Calculated properties

[GGA-PBEsol] trigonal ordered Sr₀.₅Ca₀.₅AgAs (space group No. 164): frequency of the lowest Γ-point optical mode (negative values denote imaginary frequencies) = 10.58 1/cm